Within r²SCAN, Cr at the Σ5 (310)[001] symmetric tilt grain boundary in fcc Ir (substituting for Ir 2.9 Å from the boundary plane, one solute atom per 0.94 nm²) (remark: this method missed its lab check) is found to have an energy change on moving the solute from a substitutional site in bulk Ir to the segregation site of 0.07 eV.
Ag on Si's site in 3C-SiC [F-43m] (3C polytype, charge -2, spin 1/2, about C3v symmetry, nucleus: C with 4 Si at 1.87 to 1.91 Å, 2.9 Å from the atom with the most spin, mean of 3 alike) was studied in r2SCAN on HSE06 geometries, where its Voronoi atomic spin population ρ equals 0.033 electrons.
gaseous Mo(OAc)3 (name: tris(acetato)molybdenum) was studied in G0W0@ωB97X-D3(BJ)//ωB97X-D3(BJ) (remark: not checked against measurements), where its E_B of occupied level 19 (numbered from the HOMO, degenerate levels grouped) equals 33.4 eV.
Within harmonic transition-state theory on rev-vdW-DF2, the reaction TiCpCl3* → TiCpCl2* + Cl* on Si/Ti-terminated Ti5Si3(0001) (remark: this method missed its lab check on barriers; the program warned about an electronic state; an adsorbate's ring lies on the surface, and has nearly left its metal; the path may rise further; it probably has a faster way to split; only an estimate, as no saddle converged) is found to have a lg(k_rev/s⁻¹) at 300 °C, site-normalised, unit coverages of -11.2.
interstitial Si near the interface of HfO2/SiO2 on Si(001) (2.2 Å into the amorphous SiO2 from interface 2, the first interface of SiO2 with HfO2, bonded to 4 O at charge +2, bonded to 2 O at charge 0) was studied in r²SCAN (remark: one site in one model; includes a wider rearrangement of the stack; the defect moves or rebonds away from this site; not converged with the cell's size; its depth differs with its charge; the same calculation in HSE06 missed its lab check), where its effective Hubbard correlation energy U of the defect at charge +1 equals -0.85 eV.
A K-on-In substitution (K_In) in In3AlAs4 [P-43m, #215] (alloy with ordered site occupancies) was studied in HSE06 (remark: a further charge may be stable), where its maximum stable charge state, q_max equals 0.00 e.
An In atom (bonded to 5 O; to 6 O without the defect; 2.89 Å from the defect) at an O vacancy holding one H (charge +1; as H on metal; the missing O was bonded to 3 In; nearest metals In at 2.1 Å, In at 2.2 Å, In at 2.9 Å, In at 3.7 Å and In at 3.7 Å) in amorphous In-Ga-Zn oxide (In:Ga:Zn = 4:1:1) was studied in r²SCAN (remark: such values missed their lab check, which had only other elements; a learned potential made the glass), where its ¹¹⁵In NMR quadrupolar coupling parameter C_Q equals -277 MHz and its asymmetry parameter η of the electric field gradient tensor equals 0.80.
The reaction CH3* + H* → CH4(g) (recombinative desorption) at the two atoms of the upper terrace's last dimer (Si-CH3 and Si-H) on otherwise clean silicon (001) surface with (2×1) terraces separated by rebonded SB steps (4.73 nm² slab cell) was studied in r2SCAN+rVV10 (remark: this method missed its lab check on barriers; the steps were kept buckled, though a level form with spins is lower in some methods), where its activation energy equals 2.83 eV and its reverse activation barrier measured from the adsorbed final state equals 1.14 eV.
Within LAK on r2SCAN geometries, an In atom (neighbours O at 2.14, 2.15, 2.25 and 2.43 Å; nearest metal Zn at 2.86 Å; 3.22 Å from the defect) with the most spin in its sphere at an O vacancy holding one H (charge 0; as H on metal; the missing O was bonded to 2 In and 2 Zn; nearest metals Zn at 1.7 Å, Zn at 1.8 Å, Ga at 2.7 Å, In at 2.7 Å and Ga at 3.3 Å) in a-InGaZnO4 model prepared by cooling at 270 K/ps (remark: a learned potential made the glass; it may ionize in a larger cell; this form is never the stable one in HSE06) is found to have a s-projected atomic spin population (PAW sphere) of 0.220 electrons, a p component of the local spin magnetization in the PAW sphere of 0.056 electrons and a d-orbital spin population in the atom's PAW sphere of -0.002 electrons.
gaseous Ru(C2H5)(PH2)(CO)2 was studied in ωB97X-D3(BJ), where its permanent dipole moment equals 3.02 D.
a metal-ferroelectric-metal stack of (001)-oriented Pca2_1 Hf0.5Zr0.5O2 and Si-terminated CoSi2(001) at zero bias (8 cation planes thick, ordered alloy, fluorite-type CoSi2 strained to fit the film, abrupt single-domain model, polarization counted from cubic fluorite, with 1/2 O added and 1/2 H added for each outermost cation at its top interface, polarized away from the top interface, at the interface that the polarization points toward) was studied in r2SCAN+rVV10 (remark: not checked against measurements; the electrode is strained by up to 5.1%; an electrode reconstructed), where its distance along the interface normal from the film's last cations to the 1st electrode layer equals 2.34 Å, its buckling of the interfacial electrode plane equals 0.08 Å, its areal Bader charge density of the nearer half of the electrode equals 2.04 e/nm², its average Bader charge of the film's outermost O atoms equals -1.49 e and its furthest extent of the film's oxygen beyond its last cation layer towards the electrode equals 0.66 Å.
Within rev-vdW-DF2, one Nb adatom on adsorbate-free wurtzite ZnO(10-10) (not reacted with the substrate) (remark: the same calculation in r2SCAN+rVV10 missed its lab check; rests on an intact structure that is metastable against reacting with the surface; the program warned about an electronic state) is found to have an adatom adsorption energy vs. free atom, sign chosen so that positive means bound of 4.01 eV.
Within harmonic transition-state theory on r2SCAN+rVV10//rev-vdW-DF2, the reaction Rh(EtCp)(CO)2* + H* → Rh(CO)2* + EtCpH* on Rh(111) (EtCpH: 1-ethylcyclopentadiene) (remark: the same calculation in rev-vdW-DF2 missed its lab check on barriers; a ligand is bound by another atom than usual; the path may rise further; only an estimate, as no saddle converged; the slab's lower magnetic state isn't used) is found to have a lg(k_rev/s⁻¹) at 300 °C, site-normalised, unit coverages of 2.4.
a single interstitial Zn atom in a-Ga2O3 (charge state +2, E_F at midgap, averaged over the lowest-energy site of each cell) was studied in r²SCAN (remark: not checked against measurements; a learned potential made the glass), where its E_sol vs. bulk Zn equals -2.32 eV and its incorporation energy relative to an isolated Zn atom equals -3.79 eV.
MgZnO2 (Pmc21) with Mo on 12.5% of the Zn sites (2.6×10²¹ cm⁻³) (ordered alloy, periodic array of neutral dopants, at the undoped r2SCAN lattice, site symmetry m, no spin-orbit coupling) was studied in TASK on r2SCAN geometries (remark: not checked against measurements; the host is distorted throughout the cell; another form is close in energy, and other methods may prefer it; the valence band edge is ill-defined), where its change in energy with doping of the lowest level split from the top of the valence band, for majority spin equals -0.548 eV, its spectral weight carried by the lowest level split from the top of the valence band, for majority spin equals 13 %, its energy shift on doping of the second-lowest component of the split valence band maximum in the majority-spin channel equals -0.070 eV and its share of the valence-band-edge spectral weight in its second-lowest split component (majority spin) equals 39 %.
Within ωB97M-V/SMD//B3LYP-D4, the aqueous cleavage of the Si-O bond of Si(CH=CH2)(CH3)2-OSiH3 (a cluster model of a silylated oxide or low-k film) by acid hydrolysis with H3O⁺ (3 additional explicit water molecules, 1 M etchant, direct pathway without adduct formation) (remark: this method missed its lab check; probably too high, as the hydronium must stay beside the bond) is found to have a ΔG of the reactant complex vs. separated reactants (25 °C) of 33.2 kJ/mol, a Gibbs free energy of the TS relative to separated reactants, Si-O formation with Si-O cleavage and H transfer, at 25 °C of 91.3 kJ/mol and a ΔG_PC relative to isolated reactants (T = 25 °C) of 45.7 kJ/mol.